Calculated properties

Calculations on the electron-induced heterolytic cleavage GaFI → GaI⁺ + F⁻ in the gas phase with ωB97M-V//ωB97X-D3(BJ) (remark: not checked against measurements) yield a thermochemical threshold at 0 K of 8.97 eV.
Calculations on the gas-phase dissociative ionization e⁻ + GeCl2(NMe2)2 → GeCl(NMe2)2 + Cl⁺ + 2 e⁻ with r2SCAN-D4//ωB97X-D3(BJ) (remark: not checked against measurements) yield a thermochemical threshold at 0 K of 16.94 eV.
With B2GP-PLYP-D3(BJ)//ωB97X-D3(BJ), we obtain for the gas-phase dissociative electron attachment e⁻ + Si(OMe)3(OAc) → Si(OMe)2(OAc)⁻ (rearranged) + OCH3 (remark: not checked against measurements) a thermochemical threshold at 0 K of 3.51 eV.
Calculations on the gas-phase negative-ion formation process BiS + e⁻ → S⁻ + Bi with CCSD(T)//ωB97X-D3(BJ) (remark: not checked against measurements) yield a thermochemical threshold at 0 K of 1.13 eV.
With r2SCAN-D4//ωB97X-D3(BJ), we obtain for the gas-phase dissociative electron attachment e⁻ + SnH(OMe)3 → SnH(OMe)2 + OCH3⁻ (remark: not checked against measurements) a thermochemical threshold at 0 K of 1.56 eV.
Calculations on electron attachment to an isolated CF3OCH3 molecule with dissociation into neutral CF3 and the OCH3⁻ anion (parent molecule: methyl trifluoromethyl ether) with CCSD(T)//ωB97X-D3(BJ) (remark: not checked against measurements) yield a thermochemical threshold at 0 K of 2.97 eV.
Calculations on the gas-phase dissociative ionization e⁻ + GaH2(OtBu) → GaH(OtBu) + H⁺ + 2 e⁻ with r2SCAN-D4//ωB97X-D3(BJ) (remark: not checked against measurements) yield a thermochemical threshold at 0 K of 16.80 eV.
With ωB97M-V//ωB97X-D3(BJ), we obtain for the gas-phase dissociative ionization e⁻ + Si(allyl)(OMe)3 → Si(allyl)(OMe)2 + OCH3⁺ (rearranged) + 2 e⁻ (remark: not checked against measurements) a thermochemical threshold at 0 K of 12.19 eV.
With r2SCAN-D4//ωB97X-D3(BJ), we obtain for the gas-phase dissociative electron attachment e⁻ + Cu(CNMe) → Cu + CNMe⁻ (as loosely held pieces) (CNMe: methyl isocyanide) (remark: not checked against measurements) a thermochemical threshold at 0 K of 1.23 eV.
With PBE0-D3(BJ)//ωB97X-D3(BJ), we obtain for the reaction Nb(O)H(g) + e⁻ → NbH(g) + O⁻(g) (remark: not checked against measurements) a thermochemical threshold at 0 K of 5.99 eV.
With r2SCAN-D4//ωB97X-D3(BJ), we obtain for the gas-phase dissociative electron attachment e⁻ + AgCl(PMe3) → AgCl⁻ + PMe3 (remark: not checked against measurements) a thermochemical threshold at 0 K of 0.40 eV.
Calculations on the gas-phase dissociative ionization e⁻ + SnMe3Ph → SnMe3 + Ph⁺ + 2 e⁻ with r2SCAN-D4//ωB97X-D3(BJ) (remark: not checked against measurements) yield a thermochemical threshold at 0 K of 11.34 eV.
With r2SCAN-D4//ωB97X-D3(BJ), we obtain for the gas-phase dissociative electron attachment e⁻ + Mo(NtBu)2Cl2 → Mo(NtBu)Cl2 + NtBu⁻ (remark: not checked against measurements; the double hybrid and the other functionals disagree) a thermochemical threshold at 0 K of 4.18 eV.
With r2SCAN-D4//ωB97X-D3(BJ), we obtain for the gas-phase dissociative electron attachment e⁻ + ZnMe(dmp) → Zn(dmp) + CH3⁻ (dmp: 3-dimethylaminopropyl) (remark: not checked against measurements) a thermochemical threshold at 0 K of 3.08 eV.
With r2SCAN-D4//ωB97X-D3(BJ), we obtain for the gas-phase dissociative ionization e⁻ + SnH3Et → SnH2Et + H⁺ + 2 e⁻ (remark: not checked against measurements) a thermochemical threshold at 0 K of 16.70 eV.
With PBE0-D3(BJ)//ωB97X-D3(BJ), we obtain for the gas-phase electron-impact dissociative ionization Al(SH)3 + e⁻ → SH⁺ + Al(SH)2 + 2e⁻ (remark: not checked against measurements) a thermochemical threshold at 0 K of 14.20 eV.